Computed values

Compound; Symmetry; Case; Functional; Remark; Cell spin magnetic moment [μ_B]; max. atomic spin moment ms [μ_B]
Mn2Cr3AlSe8; R-3m, no. 166; Al_Cr^{0} center, periodic cell with 28 atoms; PBEsol; -; 34.99; 4.114
AgNCO; Cmcm, no. 63; Cl_O center, 8.33% Cl substitution; r2SCAN+D3(BJ); doubtful: the moment doesn't fit the electron count, so bands are partly filled on this k-mesh; 0.703; 0.116